DFT results

tetragonal GaAsO4 in I4_1md
functional: r²SCAN
energy of formation: -1.6 eV/atom
measured: GaAsO4 (P3121): formation enthalpy = -240.6 kcal/mol, or -1.739 eV/atom (298 K)

arsenopyrite-type RuSbTe
functional: r²SCAN
energy of formation: -0.4 eV/atom

orthorhombic Cs2VBr4 in Imma
functional: r²SCAN+U
largest atomic moment: 2.51 μB
magnetisation: 0.00 T
lead of parallel spins over the best other order: -118.7 meV per magnetic atom

tetragonal LuAsO4 in I4_1/amd
functional: r²SCAN
density: 6.86 g/cm³
energy above competing phases: -210 meV/atom
cohesive energy: 5.63 eV/atom

tetragonal CsTl2TaS4 in I-42m
functional: HSE06
computed least direct gap: 3.62 eV

rhombohedral Li2MgS2 in R3m
functional: r²SCANh
net moment: 0.0 μB/atom

tetragonal HfZrAuZn in P4/nmm
functional: r²SCAN
net moment: 0.0 μB/atom

orthorhombic K2ZnS2 in Ibam
functional: G0W0@r²SCAN, before the exciton
computed band gap by G0W0, before the exciton: 4.65 eV

NaBa2OsO6 in Fm-3m
functional: r²SCAN
density: 6.84 g/cm³
energy above competing phases: -81 meV/atom
cohesive energy: 5.24 eV/atom
states at Fermi level: 0.38 per eV per atom

Ti4C2N in C2/m, ion: Cu, by: interstitial, directions: 1
functional: r²SCAN (on a learned potential's structures, which DFT didn't relax again where its forces were small, with any size correction from that potential's own relaxations)
migration barrier for interstitial Cu: 1.22 eV

double perovskite Ca2NiReO6
functional: r²SCAN
energy of formation: -2.3 eV/atom

rhombohedral MgSO4 in R-3
functional: r²SCAN+rVV10
computed least direct gap: 6.26 eV